Calculated properties

Task: estimate the r2SCAN+rVV10 result for SnGeSe₂ (Pmc2₁, no. 26) (uniaxially strained by -4.5% along [100]).
Answer: min. optical phonon freq. at Γ (imag. as negative) 30.98 1/cm

Task: estimate the PET-OMat-S (machine-learned potential) result for Fe₃AlSi (Pm3̄m, no. 221).
Answer: min. optical phonon freq. at Γ (imag. as negative) -75.16 1/cm

Q: What does rev-vdW-DF2 give for ZrHfO4 (P-4m2) (+2% biaxial strain in the (001) plane)?
A: The min. optical phonon freq. at Γ (imag. as negative) is -30.73 1/cm.

Q: What does PBE give for NaCl-type InTe (ε_biax = +1% in the (001) plane, all other strains zero)?
A: The min. optical phonon freq. at Γ (imag. as negative) is 66.97 1/cm.